| compound | space group | case | functional | result |
|---|---|---|---|---|
| CsAg3S2 (cesium silver sulfide) | C2/m | H_i defect | the study of a defect (r²SCAN, against HSE06's band edges) | energy of formation of the defect with the Fermi energy at the gap centre, in the growth limit that favours it 1.05 eV |
| Si19Te8 | R3c | P on Te's site | the study of a defect (r²SCAN, against HSE06's band edges) | energy of formation of the defect with the Fermi energy at the gap centre, in the growth limit that favours it -0.01 eV |
| strontium orthoborate | R-3c | H_i defect | the study of a defect (r²SCAN, against HSE06's band edges) | energy of formation of the defect with the Fermi energy at the gap centre, in the growth limit that favours it 1.84 eV |
| HgCdSeS | R3m | F_i defect | the study of a defect (r²SCAN, against HSE06's band edges) | energy of formation of the defect with the Fermi energy at the gap centre, in the growth limit that favours it 0.92 eV; formation energy of the interstitial with the Fermi level at midgap, referenced to the pure element -2.01 eV |
| MgHg2Cd2Te5 | I-4m2 | interstitial N | the study of a defect (r²SCAN+rVV10, against HSE06's band edges) | energy of formation of the defect with the Fermi energy at the gap centre, in the growth limit that favours it 3.60 eV; formation energy of the interstitial with the Fermi level at midgap, referenced to the pure element 2.57 eV |
| Sn(SCN)F | Pnma | Au_i defect | the study of a defect (r²SCAN+rVV10, against HSE06's band edges) | energy of formation of the defect with the Fermi energy at the gap centre, in the growth limit that favours it 1.59 eV; formation energy of the interstitial with the Fermi level at midgap, referenced to the pure element 1.59 eV |
| GaAl3P4 (gallium aluminum phosphide) | P-43m | Co_Al defect | the study of a defect (r²SCAN, against HSE06's band edges) | energy of formation of the defect with the Fermi energy at the gap centre, in the growth limit that favours it 1.60 eV |
| Cu2ZnSnSe2S2 | Fmm2 | Zn_i defect | the study of a defect (r²SCAN, against HSE06's band edges) | energy of formation of the defect with the Fermi energy at the gap centre, in the growth limit that favours it 2.36 eV; formation energy of the interstitial with the Fermi level at midgap, referenced to the pure element 1.19 eV |